- 4H-niobium diselenide: GFN1-xTB (tight binding) (remark: doubtful: it relaxed to a cell whose proportions differ from the given one's by over 8%) density of states within about 0.4 eV of the Fermi energy 1.117 states/eV per atom
- CaNi5Al7 (C2): r2SCAN+rVV10 density of states within about 0.4 eV of the Fermi energy 0.448 states/eV per atom
- tetragonal Co2ZrSi2 (I4/mmm): HSE12s density of states within about 0.4 eV of the Fermi energy 0.285 states/eV per atom
- hexagonal HfZr2 (P6/mmm): HSE06 density of states within about 0.4 eV of the Fermi energy 0.612 states/eV per atom
- tetragonal Nb4NiPt3Si8 (I-42m): PBEsol density of states within about 0.4 eV of the Fermi energy 0.486 states/eV per atom, formation energy referenced to the P4/nmm phases of NbNiSi2 and NbPtSi2 -3.865 meV/atom
- Sc2SbSe (R-3m): N12 density of states within about 0.4 eV of the Fermi energy 0.510 states/eV per atom
- trigonal Pt2In3 (P-3m1), Pb replacing In (6-fold site), substituted fraction x = 1/18: BLYP density of states within about 0.4 eV of the Fermi energy 0.288 states/eV per atom
- monoclinic hafnium disilicide (P21/m): LDA density of states within about 0.4 eV of the Fermi energy 0.294 states/eV per atom
- tetragonal La5Ag4Al (P4/mmm), Si replacing Al, substituted fraction x = 1/4: HSE06 density of states within about 0.4 eV of the Fermi energy 0.729 states/eV per atom
- trigonal ZrMo3S5Te3 (P3m1): LDA density of states within about 0.4 eV of the Fermi energy 0.299 states/eV per atom, highest spin moment of any atom 0.000 μB
- monoclinic Sc3FeSi3 (C2/m), Ti replacing Sc (10-fold site), substituted fraction x = 1/18: OFR2 density of states within about 0.4 eV of the Fermi energy 0.632 states/eV per atom
- monoclinic La6IrRhO14 (C2/m): PBEsol (remark: doubtful) density of states within about 0.4 eV of the Fermi energy 0.413 states/eV per atom, degree of spin polarisation around EF 3.92 %, Hill shear modulus 58.07 GPa, Hill-averaged Young's modulus 150.2 GPa, largest normal-mode wavenumber at the simulation cell's Brillouin-zone center 635.1 cm-1, highest spin moment of any atom 0.972 μB
- hexagonal HfPdGa (P-62c), Li replacing Pd (10-fold site), substituted fraction x = 1/12: HSE06 density of states within about 0.4 eV of the Fermi energy 0.264 states/eV per atom
- tetragonal TaMnIrRh (I-4m2), Co replacing Mn, substituted fraction x = 1/8: PBEsol density of states within about 0.4 eV of the Fermi energy 0.850 states/eV per atom, degree of spin polarisation around EF 2.42 %, total spin moment ms of the cell 0.914 μB, highest spin moment of any atom 3.179 μB
- FePt2Ni (P4/mmm), Ge substituting for Fe, 1 in 8: HSE06 (remark: doubtful: the cell isn't fully relaxed) density of states within about 0.4 eV of the Fermi energy 0.268 states/eV per atom, degree of spin polarisation around EF -29.57 %, total spin moment ms of the cell 39.82 μB, highest spin moment of any atom 3.761 μB
- trigonal UCu2As2 (P-3m1): PBEsol+SOC density of states within about 0.4 eV of the Fermi energy 0.952 states/eV per atom, highest spin moment of any atom 1.701 μB, max. abs. orbital moment on a single atom 2.283 μB
- cubic ruthenium dioxide (Pa-3): HSE06 density of states within about 0.4 eV of the Fermi energy 0.280 states/eV per atom
- hexagonal scandium antimonide (P63/mmc), neutral Sb self-interstitial, supercell of 32 atoms: OFR2 density of states within about 0.4 eV of the Fermi energy 0.295 states/eV per atom
- monoclinic Fe2Sc4Si3Ge (Cm): r2SCAN density of states within about 0.4 eV of the Fermi energy 0.608 states/eV per atom, formation energy referenced to the Immm phases of FeSc2Si2 and FeSc2Ge2 18.48 meV/atom
- monoclinic Y2IrSi2 (C2/m), Zn replacing Si (next to 1 Ir, 1 Si and 7 Y), substituted fraction x = 1/12: PBEsol (remark: doubtful: the average over energy may be far from the value at the Fermi level itself, and can even change the other way) density of states within about 0.4 eV of the Fermi energy 0.591 states/eV per atom
- Ti3WGeSi7 (P2), neutral Ti vacancy (next to 10 Si, 2 Ti and 2 W), 36-atom cell: BEEF-vdW density of states within about 0.4 eV of the Fermi energy 0.353 states/eV per atom
- tetragonal CaRhGe3 (I4mm), Mg replacing Ca, substituted fraction x = 1/5: optB88-vdW density of states within about 0.4 eV of the Fermi energy 0.375 states/eV per atom
- tetragonal Mg2NbRh4In (P4/mmm), Pt replacing Rh, substituted fraction x = 1/16: r2SCAN density of states within about 0.4 eV of the Fermi energy 0.367 states/eV per atom
- tetragonal MgWRh2 (P4/mmm), Zr replacing W, substituted fraction x = 1/8: PBEsol density of states within about 0.4 eV of the Fermi energy 0.577 states/eV per atom